Simulation summary

With r2SCAN+rVV10, we obtain for calcium and germanium co-doped zinc blende AlN, 25 at.% Ca and 25 at.% Ge on the cation sublattice (relaxed lattice parameters and positions (zero stress), one Al24Ca12Ge12N48 SQS, no configurational averaging) (remark: not checked against measurements) an a lattice parameter of 4.593 Å.
With PBE0-D4//rev-vdW-DF2, we obtain for solid Cd(diglyme)(hfac)2 (molecular crystal, space group P-1, 4 formula units per primitive cell) (remark: the same calculation in rev-vdW-DF2 missed its lab check on differences between like compounds) a ΔE_sub (static, no vibrations) of 117.8 kJ mol⁻¹, a Δ_subH at 298 K of 111.7 kJ mol⁻¹ and a D4 dispersion contribution to the static sublimation energy of 121.4 kJ mol⁻¹.
Calculations on a single O vacancy near where Al2O3 meets the In-terminated (001) face of InP (0.7 Å into the amorphous Al2O3 from interface 2, the lower cation-terminated (001) face of InP against Al2O3, at a site bonded to 2 Al + 1 In) with HSE06 hybrid DFT (remark: one site in one model; a lower structure may be missing; this method missed its lab check; includes rebonding) yield a mass-weighted displacement ΔQ between charge states +2 and 0 of 14.3 amu^½ Å.
Calculations on a C–vacancy defect pair (C_{i}–V_{Ti}) in orthorhombic TiSi2 (Cmcm) with r2SCAN meta-GGA (remark: not checked against measurements; only metastable, as the same atoms are lower as a pair) yield a defect formation energy relative to the lowest-energy C site at the Ti-rich limit where a native defect becomes spontaneous of 2.92 eV, a defect formation energy relative to the lowest-energy C site at the Si-rich limit where a native defect becomes spontaneous of 0.06 eV and an E_f − E_f,min for C sites at mid-range chemical potentials of 1.09 eV.
With r2SCAN molecular dynamics, we obtain for the recoil ejection of SiH2F from the surface of Si(110):H (1 H per top Si) + 3.2 HF/nm² (5.3 eV center-of-mass recoil of SiH2F along the outward normal, with its Si atom 0.95 Å below the highest atom and 1 Si-Si bond to the substrate, cell area 1.25 nm², T = 0 K, one trajectory) a mag. moment on the SiH2F (atomic spheres, 148.3 fs) of 0.39 Bohr magnetons.
With rev-vdW-DF2, we obtain for the reaction CH2NH* → CHNH* + H* on Al/Cu-terminated η2-CuAl(001) (axes b < c < a) (remark: this method missed its lab check) an ETS − EIS, with the adsorbed reactant as initial state of 0.70 eV and a TS energy vs. gas-phase reactant of -1.48 eV.
With DFT (PBEsol), we obtain for W substituting for Si at the Σ5 (310)[001] symmetric tilt grain boundary in fluorite NiSi2 (one solute per 0.92 nm² of boundary area) (remark: not checked against measurements; may depend strongly on the coverage; the fracture surfaces are metastable; the cut leaves faces that lie above the crystal's plain ones) a Rice-Wang change in work of separation per solute atom, solute at its most stable site on either fracture surface (negative if embrittling) of 0.27 eV.
Calculations on thermal ALD of Co on Co(0001) from Co(acac)2, then (CH3)2NNH2 (doses: 10 Pa for 2 s then 100 Pa for 10 s, with 5 s purges, acac: acetylacetonate) with a mean-field microkinetic model on optB88-vdW//rev-vdW-DF2 (worse than guessing on published processes) (remark: this model missed its lab check; the model has no sink for the precursor's carbon, so any that stays limits growth; saturation is unsure, as dense layers rebuild the surface; no growth of Co, with solid C favoured; that may be false, as this functional puts deposition too far uphill) yield a net Co atom uptake per ALD cycle at 100 °C of 0.00 atoms/nm², a net Co atom uptake per ALD cycle at 200 °C of 0.00 atoms/nm², a net Co atom uptake per ALD cycle at 300 °C of 0.00 atoms/nm² and a net Co atom uptake per ALD cycle at 400 °C of 0.00 atoms/nm².
Calculations on F on O's site next to Ti on Hf's site in monoclinic HfO2 (P21/c) (charge +1, on the O site with 3 Hf at 2.04 to 2.14 Å) with r2SCAN meta-GGA yield a Bader atomic charge at a single O site (distance to defect centre: 2.0 Å) of -1.25 e, a Bader atomic charge at a single O site (distance to defect centre: 2.1 Å) of -1.21 e, a Bader atomic charge at a single O site (distance to defect centre: 2.2 Å) of -1.30 e, a Bader atomic charge at a single O site (distance to defect centre: 2.4 Å) of -1.32 e, a Bader atomic charge at a single Hf site (distance to defect centre: 2.7 Å) of 2.66 e and a Bader atomic charge at a single O site (distance to defect centre: 2.9 Å) of -1.28 e.
Calculations on an In atom (with a share of the trapped electrons; neighbours O at 2.07, 2.30 and 2.31 Å; nearest metal In at 2.80 Å; 1.41 Å from the defect) at an O vacancy with one H 3.0 Å away (charge -1; as H on metal; the missing O was bonded to 2 In and 1 Zn; the metals nearest to the vacant site are In at 1.4 Å, In at 2.4 Å, Zn at 2.6 Å, Ga at 3.1 Å and In at 3.7 Å) in amorphous InGaZnO4 of low density (4.75 g/cm³) with HSE06 on r2SCAN geometries (remark: such values missed their lab check, which had only other elements; a learned potential made the glass; metals trap two of the electrons, and in HSE06 such forms are almost never as stable as charge +1) yield a quadrupole coupling constant C_Q of ¹¹⁵In of -429 MHz and an asymmetry parameter η of the electric field gradient tensor of 0.15.
Calculations on polar o-ZrO2 co-doped on the cation sublattice with Y (6.25%) and W (3.12%) (zero external stress, one Zr29Y2WO64 SQS supercell, one domain, index 1 for the long axis and 3 for the polar axis, pointing along P relative to fluorite) with r2SCAN meta-GGA (remark: not checked against measurements) yield a C11 of 320 GPa, a C22 of 369 GPa, a C33 of 366 GPa, a C23 of 119 GPa, a C13 of 92 GPa and a C12 of 120 GPa.
Calculations on an O atom (bonded to 4 Zn; 2.88 Å from the defect) at interstitial H (charge -1; as a hydroxyl; nearest metals Zn at 2.4 Å, Zn at 2.5 Å, Zn at 2.6 Å, Zn at 2.7 Å and In at 2.8 Å) in a-In–Ga–Zn–O with cation ratio In:Ga:Zn = 1:1:2 with LAK on r2SCAN geometries (remark: such values missed their lab check; a learned potential made the glass; it may ionize in a larger cell; metals trap two of the electrons, and in HSE06 such forms are almost never as stable as charge +1) yield a ¹⁷O quadrupole coupling C_Q (eQV_zz/h) of 1.19 MHz.
Calculations on the nearest metal to an H on metal at interstitial H (charge -1) in a-InGaO (In:Ga = 2:1) with LAK ΔSCF on r2SCAN geometries (remark: not checked against measurements; a learned potential made the glass; without the cell's charged background, about 0.2 eV higher per unit of positive charge; some sites aren't minima in HSE06; some sites include a lasting rearrangement of the glass; most sites probably have a lower form) yield a Ga 2p ⟨ΔEb⟩ over 11 Ga sites (zero at the mean Ga binding energy of the film without defects) of -0.35 eV, a lowest Ga 2p binding energy shift among 11 Ga sites with respect to the Ga average in the defect-free film of -0.68 eV, a highest Ga 2p core-level shift among 11 Ga sites, relative to the mean Ga 2p binding energy of the defect-free film of 0.00 eV, a relative Ga 2p binding energy (Ga mean in the defect-free film set to zero), mean across the 5 sites with 3 O + 1 H coordination of -0.33 eV and a relative Ga 2p binding energy (Ga mean in the defect-free film set to zero), mean across the 5 sites with 4 O + 1 H coordination of -0.32 eV.
Calculations on an interstitial Au atom in cubic ordered AlSb0.125As0.875 (F-43m) (chemically ordered alloy, growth conditions giving the lowest formation energy, Δμ(Au) = -0.37 eV with respect to elemental Au) with r2SCAN with HSE06 band edges (remark: a lower state may be missing; not checked against measurements) yield a defect formation energy of the +1 charge state for EF at the valence band edge of 1.43 eV and a defect formation energy of the -1 charge state for EF at the valence band edge of 3.96 eV.
Calculations on the band of the Ge-O stretch of O bonded to Ge and Mo (one mode per cell) at the reacting site after the step MoO2Cl2 → MoO2Cl* + Cl* on bare Ge(100), with buckled dimers (p(2×2)) (1.3 nm² cell) with DFT (PBEsol) (remark: the product may have lower forms) yield a harmonic frequency ω of 463 cm⁻¹.
With r2SCAN ΔSCF on r2SCAN+rVV10 geometries, we obtain for an N atom (in C4H12N2Ti; bonded to 2 C and Ti; accepting an H bond from O; one of 2 alike) of the adsorbed product of the step O-H* + O-Ti(NMe2)3* → (O)2Ti(NMe2)2* + HNMe2 (earlier: Ti(NMe2)4 binds at O-H and loses NMe2 as HNMe2) on hydroxylated hexagonal La2O3(0001) (10.0 OH/nm²) (surface coverage 0.83 nm⁻²) (remark: not checked against measurements; one of several forms of this termination; the surface is metastable, as it has a lower form; the product may have lower forms) an initial-state part of the N 1s shift (relative to N bonded to 2 C and Ti in gaseous Ti(NMe2)4) of -0.59 eV.